Relaxed structures from a DFT study of Zn on Ge's site at the Lomer edge dislocation in Ge (Fd-3m)

They can include metastable forms and reference structures, such as a clean host or a free molecule. Learned potentials proposed many of the starting structures, and made any amorphous part.

The defect in the dipole's cell (Ge559Zn), relaxed in r2SCAN:
560
Lattice="19.962 -20.1924 -2.0262 19.9653 20.1924 1.9898 0 0 16.0607" pbc="T T T"
Ge 32.643 -6.299 -0.052
Ge 30.611 -4.725 -0.067
Ge 20.053 -18.036 -0.019
Ge 22.155 -16.591 -0.023
Ge 18.179 -16.542 -0.018
Ge 20.505 -12.267 -0.022
Ge 24.507 -12.274 -0.021
Ge 16.603 -12.206 -0.017
Ge 12.665 -12.082 -0.014
Ge 10.646 -10.766 -0.009
Ge 14.674 -10.764 -0.016
Ge 18.575 -10.789 -0.019
Ge 22.511 -10.814 -0.026
Ge 26.567 -10.848 -0.025
Ge 8.639 -6.778 -0.006
Ge 12.641 -6.776 -0.013
Ge 16.525 -6.608 -0.018
Ge 20.407 -6.483 -0.025
Ge 24.446 -6.44 -0.031
Ge 28.58 -6.297 -0.05
Ge 10.64 -5.484 -0.008
Ge 6.771 -5.273 -0.006
Ge 14.512 -5.27 -0.012
Ge 18.365 -5.053 -0.021
Ge 22.351 -5.024 -0.026
Ge 26.42 -4.944 -0.038
Ge 34.802 -4.948 -0.042
Ge 9.393 -1.318 -0.009
Ge 11.886 -1.318 -0.006
Ge 5.635 -0.825 -0.002
Ge 15.644 -0.824 -0.015
Ge 1.605 -0.746 0
Ge 19.682 -0.744 -0.02
Ge 23.731 -0.688 -0.027
Ge 37.491 -0.689 -0.038
Ge 27.819 -0.542 -0.034
Ge 33.409 -0.543 -0.039
Ge 19.679 -19.443 1.988
Ge 22.342 -15.16 1.987
Ge 18.372 -15.124 1.987
Ge 20.407 -13.692 1.985
Ge 24.427 -13.739 1.985
Ge 16.53 -13.577 1.991
Ge 10.642 -9.428 1.998
Ge 14.671 -9.423 1.991
Ge 18.576 -9.393 1.988
Ge 22.516 -9.361 1.982
Ge 26.584 -9.336 1.978
Ge 30.609 -9.325 1.976
Ge 8.624 -8.111 2.003
Ge 12.662 -8.108 1.996
Ge 16.602 -7.979 1.991
Ge 20.505 -7.911 1.984
Ge 24.515 -7.908 1.979
Ge 28.589 -7.807 1.968
Ge 10.639 -4.181 1.999
Ge 6.862 -3.911 2.002
Ge 14.417 -3.909 1.995
Ge 18.172 -3.636 1.986
Ge 22.164 -3.591 1.981
Ge 26.284 -3.487 1.975
Ge 34.941 -3.491 1.972
Ge 30.615 -3.247 1.973
Ge 8.865 -2.608 1.998
Ge 12.414 -2.608 2.002
Ge 5.185 -2.223 2.005
Ge 16.097 -2.22 1.993
Ge 20.056 -2.151 1.989
Ge 24.085 -2.102 1.984
Ge 37.137 -2.105 1.971
Ge 28.252 -1.955 1.976
Ge 32.974 -1.956 1.97
Ge 8.275 1.969 2.002
Ge 13.007 1.969 1.997
Ge 4.11 2.111 2.006
Ge 17.176 2.109 1.993
Ge 21.201 2.154 1.989
Ge 25.15 2.228 1.988
Ge 36.076 2.23 1.976
Ge 28.841 2.61 1.974
Ge 32.388 2.609 1.98
Ge 10.64 3.243 1.999
Ge 6.305 3.497 2.002
Ge 14.979 3.494 1.998
Ge 19.097 3.597 1.996
Ge 23.081 3.646 1.995
Ge 26.837 3.911 1.984
Ge 34.392 3.912 1.977
Ge 30.616 4.185 1.981
Ge 8.625 7.835 2
Ge 12.665 7.834 1.998
Ge 16.746 7.914 2.001
Ge 20.749 7.919 1.993
Ge 24.652 7.981 1.988
Ge 28.591 8.108 1.983
Ge 14.684 9.341 1.999
Ge 10.645 9.352 1.987
Ge 18.742 9.372 1.995
Ge 22.679 9.397 1.99
Ge 26.583 9.423 1.988
Ge 24.724 13.579 1.988
Ge 16.813 13.747 1.992
Ge 20.846 13.702 1.994
Ge 22.886 15.133 1.991
Ge 18.906 15.163 1.991
Ge 20.051 -18.038 3.998
Ge 22.152 -16.595 3.992
Ge 18.178 -16.542 3.992
Ge 20.506 -12.266 3.994
Ge 24.512 -12.268 3.99
Ge 16.604 -12.206 3.999
Ge 12.665 -12.082 4.002
Ge 10.646 -10.765 4.007
Ge 14.674 -10.764 3.999
Ge 18.577 -10.788 3.996
Ge 22.513 -10.813 3.991
Ge 26.576 -10.837 3.989
Ge 8.639 -6.778 4.01
Ge 12.641 -6.776 4.003
Ge 16.526 -6.608 3.998
Ge 20.408 -6.483 3.991
Ge 24.443 -6.442 3.989
Ge 28.569 -6.302 3.988
Ge 32.653 -6.304 3.986
Ge 10.64 -5.484 4.007
Ge 6.77 -5.273 4.009
Ge 14.512 -5.27 4.004
Ge 18.366 -5.053 3.995
Ge 22.351 -5.024 3.992
Ge 26.414 -4.943 3.989
Ge 34.807 -4.947 3.985
Ge 30.611 -4.759 3.988
Ge 9.392 -1.319 4.006
Ge 11.886 -1.319 4.009
Ge 5.634 -0.826 4.013
Ge 15.645 -0.825 3.999
Ge 1.603 -0.747 4.016
Ge 19.684 -0.745 3.996
Ge 23.732 -0.689 3.992
Ge 37.491 -0.691 3.981
Ge 27.836 -0.55 3.989
Ge 33.392 -0.551 3.984
Ge 7.862 0.552 4.01
Ge 13.417 0.552 4.004
Ge 3.759 0.692 4.013
Ge 17.526 0.691 4.001
Ge 21.576 0.749 3.998
Ge 25.611 0.832 3.995
Ge 35.618 0.832 3.981
Ge 29.367 1.323 3.985
Ge 31.863 1.322 3.989
Ge 10.643 4.779 4.008
Ge 6.441 4.96 4.01
Ge 14.846 4.957 4.005
Ge 18.909 5.029 4.004
Ge 22.883 5.062 3.999
Ge 26.741 5.271 3.991
Ge 34.484 5.274 3.985
Ge 30.614 5.487 3.987
Ge 8.595 6.315 4.006
Ge 12.691 6.314 4.005
Ge 16.821 6.449 4.007
Ge 20.847 6.494 4.002
Ge 24.729 6.61 3.996
Ge 28.612 6.778 3.992
Ge 32.616 6.78 3.984
Ge 18.738 10.825 4.003
Ge 22.676 10.793 3.998
Ge 26.58 10.765 3.995
Ge 14.672 10.853 4.002
Ge 24.651 12.208 3.995
Ge 16.74 12.28 4.001
Ge 20.749 12.274 4
Ge 12.666 12.383 3.992
Ge 19.092 16.596 4.001
Ge 23.076 16.55 4
Ge 21.198 18.038 3.997
Ge 19.679 -19.445 6.005
Ge 22.341 -15.16 5.999
Ge 18.368 -15.13 6.003
Ge 20.404 -13.696 6
Ge 24.427 -13.739 5.995
Ge 16.53 -13.578 6.006
Ge 10.642 -9.428 6.014
Ge 14.671 -9.423 6.006
Ge 18.576 -9.393 6.004
Ge 22.517 -9.361 5.999
Ge 26.583 -9.336 6
Ge 30.609 -9.325 6
Ge 8.624 -8.11 6.018
Ge 12.662 -8.108 6.011
Ge 16.602 -7.979 6.006
Ge 20.505 -7.911 6.001
Ge 24.516 -7.908 6
Ge 28.589 -7.808 6.008
Ge 10.639 -4.181 6.014
Ge 6.862 -3.911 6.017
Ge 14.418 -3.909 6.01
Ge 18.172 -3.636 6.001
Ge 22.164 -3.591 5.999
Ge 26.284 -3.487 6.002
Ge 34.941 -3.491 5.999
Ge 30.615 -3.248 6.004
Ge 8.865 -2.608 6.013
Ge 12.414 -2.608 6.017
Ge 5.185 -2.223 6.021
Ge 16.097 -2.22 6.008
Ge 20.056 -2.151 6.005
Ge 24.085 -2.102 6.003
Ge 37.137 -2.105 5.99
Ge 28.253 -1.955 6.004
Ge 32.974 -1.957 5.998
Ge 8.275 1.968 6.017
Ge 13.007 1.968 6.011
Ge 4.109 2.111 6.021
Ge 17.177 2.109 6.008
Ge 21.202 2.153 6.005
Ge 25.15 2.228 5.998
Ge 36.076 2.231 5.986
Ge 28.842 2.609 5.994
Ge 32.388 2.609 5.999
Ge 10.64 3.241 6.014
Ge 6.305 3.496 6.016
Ge 14.979 3.493 6.013
Ge 19.099 3.594 6.01
Ge 23.081 3.645 6.005
Ge 26.838 3.91 5.999
Ge 34.391 3.912 5.992
Ge 30.616 4.184 5.994
Ge 8.625 7.834 6.015
Ge 12.665 7.833 6.014
Ge 16.74 7.92 6.012
Ge 20.747 7.92 6.009
Ge 24.651 7.981 6.003
Ge 28.591 8.108 5.999
Ge 10.645 9.349 6.014
Ge 14.676 9.352 6.013
Ge 18.74 9.373 6.012
Ge 22.678 9.398 6.006
Ge 26.582 9.424 6.004
Ge 24.723 13.579 6.003
Ge 16.815 13.744 6.012
Ge 20.846 13.702 6.01
Ge 22.886 15.133 6.007
Ge 18.906 15.163 6.009
Ge 20.051 -18.037 8.013
Ge 22.154 -16.592 8.007
Ge 18.174 -16.547 8.01
Ge 20.504 -12.268 8.008
Ge 24.507 -12.274 8.002
Ge 16.603 -12.207 8.013
Ge 12.665 -12.083 8.017
Ge 10.646 -10.766 8.022
Ge 14.674 -10.765 8.014
Ge 18.575 -10.789 8.011
Ge 22.51 -10.815 8.006
Ge 26.567 -10.848 8.004
Ge 8.639 -6.778 8.025
Ge 12.641 -6.776 8.018
Ge 16.525 -6.608 8.013
Ge 20.407 -6.483 8.007
Ge 24.446 -6.44 8.009
Ge 28.579 -6.297 8.025
Ge 32.643 -6.299 8.024
Ge 10.64 -5.484 8.023
Ge 6.77 -5.273 8.025
Ge 14.512 -5.27 8.019
Ge 18.366 -5.053 8.011
Ge 22.351 -5.024 8.009
Ge 26.419 -4.944 8.017
Ge 34.802 -4.947 8.013
Ge 30.612 -4.726 8.044
Ge 9.392 -1.318 8.021
Ge 11.886 -1.319 8.024
Ge 5.635 -0.826 8.028
Ge 15.644 -0.824 8.015
Ge 1.604 -0.746 8.031
Ge 19.682 -0.744 8.011
Ge 23.732 -0.687 8.012
Ge 37.491 -0.69 8.001
Ge 27.819 -0.542 8.013
Ge 33.41 -0.543 8.007
Ge 7.862 0.552 8.025
Ge 13.417 0.552 8.019
Ge 3.759 0.692 8.028
Ge 17.525 0.692 8.016
Ge 21.575 0.747 8.014
Ge 25.607 0.837 8.003
Ge 35.622 0.838 7.989
Ge 29.367 1.317 8
Ge 31.864 1.316 8.004
Ge 10.643 4.778 8.021
Ge 6.441 4.959 8.024
Ge 14.846 4.957 8.019
Ge 18.91 5.028 8.015
Ge 22.887 5.057 8.015
Ge 26.741 5.269 8.006
Ge 34.484 5.273 8.001
Ge 30.614 5.484 8.003
Ge 8.595 6.315 8.024
Ge 12.691 6.313 8.022
Ge 16.822 6.449 8.018
Ge 20.85 6.491 8.017
Ge 24.729 6.609 8.011
Ge 28.613 6.775 8.007
Ge 32.615 6.778 7.999
Ge 18.738 10.825 8.02
Ge 22.676 10.793 8.013
Ge 26.58 10.765 8.011
Ge 14.673 10.853 8.024
Ge 24.651 12.208 8.011
Ge 16.74 12.28 8.023
Ge 20.749 12.274 8.017
Ge 12.667 12.383 8.032
Ge 19.092 16.596 8.019
Ge 23.076 16.55 8.015
Ge 21.198 18.038 8.013
Ge 19.678 -19.444 10.019
Ge 22.343 -15.159 10.015
Ge 18.369 -15.13 10.018
Ge 20.404 -13.695 10.015
Ge 24.429 -13.737 10.013
Ge 16.529 -13.579 10.021
Ge 10.642 -9.429 10.028
Ge 14.67 -9.423 10.021
Ge 18.574 -9.394 10.018
Ge 22.514 -9.361 10.012
Ge 26.581 -9.344 10.004
Ge 30.609 -9.309 10.016
Ge 8.624 -8.111 10.033
Ge 12.661 -8.108 10.026
Ge 16.6 -7.979 10.021
Ge 20.502 -7.912 10.016
Ge 24.513 -7.911 10.016
Ge 28.566 -7.812 10.047
Ge 10.639 -4.181 10.03
Ge 6.862 -3.91 10.033
Ge 14.417 -3.908 10.025
Ge 18.171 -3.635 10.016
Ge 22.164 -3.588 10.015
Ge 26.297 -3.483 10.028
Ge 34.929 -3.487 10.026
Ge 8.865 -2.607 10.028
Ge 12.414 -2.608 10.032
Ge 5.185 -2.223 10.036
Ge 16.096 -2.22 10.023
Ge 20.056 -2.151 10.02
Ge 24.093 -2.108 10.018
Ge 37.13 -2.111 10.006
Ge 28.282 -1.962 9.996
Ge 32.945 -1.963 9.99
Ge 8.275 1.969 10.032
Ge 13.007 1.969 10.027
Ge 4.109 2.111 10.036
Ge 17.177 2.109 10.023
Ge 21.202 2.153 10.02
Ge 25.155 2.22 10.018
Ge 36.071 2.222 10.006
Ge 28.843 2.606 10.009
Ge 32.387 2.606 10.015
Ge 10.64 3.243 10.03
Ge 6.304 3.496 10.031
Ge 14.979 3.493 10.028
Ge 19.097 3.596 10.026
Ge 23.085 3.64 10.024
Ge 26.839 3.907 10.014
Ge 34.391 3.909 10.007
Ge 30.615 4.182 10.011
Ge 8.625 7.835 10.03
Ge 12.665 7.834 10.029
Ge 16.746 7.914 10.023
Ge 20.749 7.918 10.023
Ge 24.652 7.98 10.018
Ge 28.591 8.107 10.014
Ge 14.684 9.341 10.027
Ge 10.645 9.352 10.04
Ge 18.742 9.371 10.027
Ge 22.679 9.397 10.021
Ge 26.583 9.423 10.018
Ge 24.724 13.579 10.019
Ge 16.813 13.747 10.032
Ge 20.846 13.703 10.026
Ge 22.886 15.133 10.022
Ge 18.905 15.163 10.027
Ge 30.617 -3.249 10.097
Ge 20.052 -18.036 12.026
Ge 22.154 -16.592 12.022
Ge 18.174 -16.547 12.024
Ge 20.505 -12.267 12.024
Ge 24.511 -12.27 12.02
Ge 16.603 -12.207 12.028
Ge 12.665 -12.083 12.032
Ge 10.646 -10.766 12.037
Ge 14.674 -10.765 12.029
Ge 18.575 -10.789 12.026
Ge 22.511 -10.814 12.021
Ge 26.571 -10.84 12.019
Ge 8.641 -6.779 12.04
Ge 12.639 -6.777 12.033
Ge 16.52 -6.608 12.028
Ge 20.395 -6.482 12.021
Ge 24.427 -6.433 12.019
Ge 28.608 -6.264 12.018
Ge 32.615 -6.265 12.017
Ge 10.64 -5.484 12.037
Ge 6.774 -5.273 12.04
Ge 14.508 -5.27 12.034
Ge 18.357 -5.053 12.025
Ge 22.336 -5.027 12.022
Ge 26.419 -4.981 12.02
Ge 34.802 -4.984 12.015
Zn 30.611 -4.8 12.015
Ge 9.392 -1.318 12.037
Ge 11.886 -1.318 12.039
Ge 5.634 -0.825 12.044
Ge 15.645 -0.824 12.03
Ge 1.603 -0.746 12.046
Ge 19.684 -0.744 12.026
Ge 23.735 -0.689 12.023
Ge 37.488 -0.69 12.012
Ge 27.838 -0.567 12.02
Ge 33.39 -0.568 12.014
Ge 7.862 0.552 12.04
Ge 13.417 0.552 12.034
Ge 3.759 0.693 12.043
Ge 17.526 0.692 12.031
Ge 21.578 0.747 12.029
Ge 25.621 0.824 12.025
Ge 35.608 0.825 12.012
Ge 29.367 1.311 12.015
Ge 31.864 1.31 12.019
Ge 10.643 4.78 12.037
Ge 6.441 4.96 12.039
Ge 14.846 4.957 12.035
Ge 18.908 5.03 12.032
Ge 22.886 5.057 12.029
Ge 26.741 5.268 12.021
Ge 34.484 5.271 12.015
Ge 30.614 5.484 12.017
Ge 8.594 6.316 12.039
Ge 12.692 6.314 12.037
Ge 16.82 6.451 12.035
Ge 20.849 6.491 12.032
Ge 24.729 6.609 12.026
Ge 28.612 6.775 12.022
Ge 32.616 6.777 12.014
Ge 14.676 10.844 12.027
Ge 18.74 10.826 12.034
Ge 22.678 10.792 12.028
Ge 26.581 10.764 12.025
Ge 24.652 12.207 12.026
Ge 16.742 12.277 12.039
Ge 20.751 12.274 12.032
Ge 19.092 16.599 12.035
Ge 23.077 16.551 12.031
Ge 21.198 18.038 12.028
Ge 12.69 12.377 12.072
Ge 30.615 -3.25 13.94
Ge 19.681 -19.444 14.034
Ge 22.343 -15.158 14.031
Ge 18.369 -15.129 14.032
Ge 20.405 -13.695 14.03
Ge 24.429 -13.736 14.028
Ge 16.53 -13.578 14.036
Ge 10.642 -9.428 14.044
Ge 14.67 -9.423 14.036
Ge 18.574 -9.394 14.034
Ge 22.515 -9.36 14.028
Ge 26.58 -9.345 14.036
Ge 30.609 -9.309 14.02
Ge 8.624 -8.111 14.048
Ge 12.661 -8.108 14.041
Ge 16.6 -7.979 14.036
Ge 20.502 -7.912 14.029
Ge 24.513 -7.91 14.023
Ge 28.565 -7.813 13.988
Ge 10.639 -4.181 14.045
Ge 6.862 -3.91 14.048
Ge 14.417 -3.908 14.041
Ge 18.17 -3.635 14.031
Ge 22.164 -3.588 14.026
Ge 26.296 -3.484 14.01
Ge 34.928 -3.488 14.007
Ge 8.865 -2.607 14.044
Ge 12.414 -2.608 14.047
Ge 16.096 -2.219 14.039
Ge 20.056 -2.151 14.035
Ge 24.093 -2.108 14.03
Ge 37.13 -2.111 14.017
Ge 28.282 -1.962 14.044
Ge 32.945 -1.963 14.039
Ge 8.275 1.97 14.048
Ge 13.007 1.969 14.042
Ge 17.177 2.109 14.038
Ge 21.202 2.153 14.034
Ge 25.155 2.22 14.03
Ge 36.071 2.223 14.018
Ge 28.843 2.606 14.02
Ge 32.387 2.606 14.025
Ge 10.64 3.243 14.045
Ge 6.304 3.497 14.047
Ge 14.979 3.494 14.043
Ge 19.098 3.596 14.041
Ge 23.086 3.641 14.038
Ge 26.839 3.907 14.03
Ge 34.391 3.909 14.022
Ge 30.616 4.182 14.025
Ge 8.625 7.837 14.045
Ge 12.665 7.835 14.044
Ge 16.741 7.919 14.042
Ge 20.748 7.919 14.039
Ge 24.651 7.98 14.033
Ge 28.591 8.107 14.029
Ge 14.68 9.35 14.043
Ge 10.645 9.352 14.044
Ge 18.741 9.372 14.042
Ge 22.679 9.397 14.036
Ge 26.583 9.423 14.034
Ge 24.729 13.579 14.033
Ge 20.858 13.703 14.04
Ge 16.831 13.755 14.043
Ge 22.894 15.133 14.037
Ge 18.921 15.16 14.04
Ge 5.186 -2.223 14.051
Ge 4.109 2.111 14.051
Ge 13.417 0.552 16.05
Ge 17.526 0.692 16.047
Ge 21.576 0.748 16.043
Ge 25.608 0.837 16.047
Ge 35.622 0.838 16.033
Ge 29.367 1.318 16.03
Ge 31.864 1.317 16.034
Ge 18.908 5.03 16.047
Ge 22.887 5.057 16.044
Ge 26.741 5.27 16.035
Ge 34.484 5.272 16.029
Ge 30.614 5.484 16.032
Ge 20.849 6.491 16.047
Ge 24.729 6.61 16.042
Ge 28.613 6.776 16.038
Ge 32.616 6.778 16.03
Ge 18.74 10.826 16.05
Ge 22.678 10.792 16.043
Ge 26.58 10.765 16.041
Ge 24.652 12.208 16.041
Ge 16.741 12.277 16.045
Ge 20.751 12.274 16.046
Ge 12.69 12.378 16.014
Ge 19.092 16.599 16.046
Ge 23.077 16.552 16.045
Ge 21.198 18.039 16.043
Ge 7.863 0.553 16.056
Ge 3.76 0.693 16.059
Ge 10.643 4.78 16.052
Ge 6.441 4.96 16.055
Ge 14.846 4.957 16.05
Ge 8.593 6.316 16.052
Ge 12.692 6.314 16.05
Ge 16.82 6.451 16.05
Ge 14.676 10.845 16.06
